Computed values

Formula, Space group, System, Theory, Remark, Formation energy [eV]
SnGe7Se3Te5, #6, "neutral V_{Ge} (site 1 of 7), 32 atoms per supercell, pure elements as reference", SevenNet-l3i5 (machine-learned potential), -, 0.00
Cu4TiMg, #216, "neutral V_{Mg}, 24 atoms per supercell, pure elements as reference", DFT (PBEsol), -, 2.08
AgCs2F5, #123, "neutral V_{F} (5-fold site), 32 atoms per supercell, pure elements as reference", r2SCAN+D4, -, 1.79
Sr3Cu2Fe2As4, P-3m1, "neutral As-on-Fe antisite, 33-atom cell, from the pure elements", hybrid DFT (HSE06), doubtful: it includes the strain energy of another functional's geometry, 1.42
Al3NiRh2, #123, "neutral V_{Al} (8-fold site), 24 atoms per supercell, pure elements as reference", hybrid DFT (HSE06), doubtful: it includes the strain energy of another functional's geometry, 2.84
TaHf2VC4, #166, "neutral v_{V}, 32 atoms per supercell, pure elements as reference", DFT (PBEsol), -, 6.80
Ni2TiTe3, #11, "neutral Ti_{Ni} (8-fold site), 24 atoms per supercell, pure elements as reference", DFT (LDA), doubtful: it includes the strain energy of another functional's geometry, -1.26
Zn9ScMg2, #12, "neutral B_{i}, 36 atoms per supercell, pure elements as reference", DFT (PBEsol), -, 2.23
CuAg3Ba4, #25, "neutral V_{Ba} (next to 5 Ag and 2 Cu), 32 atoms per supercell, pure elements as reference", DFT (r2SCAN), -, 1.63
SnGe3, C2, "neutral Ge vacancy (site 5 of 5), 36-atom cell, Sn-rich", DFT (r2SCAN), -, 2.23
Y2CN2O2, #194, "neutral V_{C}, 42 atoms per supercell, pure elements as reference", DFT (r2SCAN), -, 3.71
Nb2Ti3CN4, #107, "neutral V_{Nb} (next to 4 C and 2 N), 50 atoms per supercell, pure elements as reference", r2SCAN+SOC, doubtful: it includes the strain energy of another functional's geometry, 2.87
AlGa3P3Sb, #38, "neutral Al_{P} (next to 4 Ga), 32 atoms per supercell, pure elements as reference", SevenNet-l3i5 (machine-learned potential), -, 1.46
HfPdSi, Pnma, "neutral Si-on-Pd antisite, 24-atom cell, from the pure elements", optB88-vdW, doubtful: it includes the strain energy of another functional's geometry, 2.09
In2Zr8C3N3, #164, "neutral V_{C} (site 1 of 2), 48 atoms per supercell, pure elements as reference", DFT (r2SCAN), -, 2.12
Zn5CdMg2O8, #156, "neutral Cd_{Zn} (site 3 of 5), 64 atoms per supercell, pure elements as reference", PET-OMat-S (machine-learned potential), -, 1.07